Computed values

[r2SCAN with HSE06 band edges] zinc sulphide (P3m1, No. 156), substitutional In on the Zn site, 1b position, fractional coordinates 1/3, 2/3, 0.38 (remark: further charges may be stable): unpaired electrons (charge +1) = 0.00, unpaired electrons (charge 0) = 1
[r2SCAN+rVV10 with HSE06 band edges] Ag1 Al1 Te4 Zn2 (I-42m, No. 121), substitutional Si on the Al site (remark: further charges may be stable): transition level above valence band (+1/-1) = 1.51 eV, transition level below conduction band (+1/-1) = 0.56 eV
[r2SCAN with HSE06 band edges] scandium tellurate (P42/mnm, No. 136), H interstitial: emission width at 300 K (hole capture at charge -1) = 0.69 eV
[hybrid DFT (HSE06)] zinc-blende GaAs (F-43m), Te on As's site next to Te on As's site: net spin moment (charge +2) = 0 μB
[r2SCAN+rVV10 with HSE06 band edges] Al4 Se7 Sn1 (Pc, No. 7), substitutional In on the Sn site, growth conditions most conducive to defect formation: formation energy with Fermi level in mid gap = 0.37 eV
[r2SCAN+rVV10] ZrHTeCl (R3m): layer thickness between outermost nuclei = 3.71 Å, layer strain when freed = 0.0 %, layer spacing in the crystal = 7.05 Å, shortest contact between layers = 3.95 Å
[hybrid DFT (HSE06)] Cs1 Ga1 Se3 (P21/c, No. 14), substitutional Br on the Se site, 4e Wyckoff site, (x, y, z) = (0.5, 0.67, 0.69): transition level above valence band (+1/-1) = 1.25 eV, transition level below conduction band (+1/-1) = 1.48 eV
[DFT (r2SCAN)] YFe4Ge2 (P42/mnm), (001) surface, ending in YFe4Ge2 over YFe4Ge2: tensile surface stress averaged over directions = 0.4 N/m